Computed values

When ordered Rb0.25K0.5Na0.25I (P2/m) is calculated with TM, the mean atomic volume is 42 Å³/atom. When AgInGeTe3S (P1) is calculated with PBEsol, the K_0 is 26 GPa. We ran PBEsol on BiInTe2 (R-3m) and found that its Hill-averaged shear modulus G_H is 22.80 GPa, its Hill Young's modulus E_H is 56.97 GPa, its elastic modulus C11 is 70.57 GPa, its elastic modulus C12 is 18.39 GPa, its elastic modulus C13 is 29.30 GPa and its elastic modulus C33 is 47.76 GPa. When Sc2HfC2 (Immm) is calculated with GAM, the electronic DOS in a window of about ±0.4 eV centered on the Fermi energy is 0.448 states/eV per atom.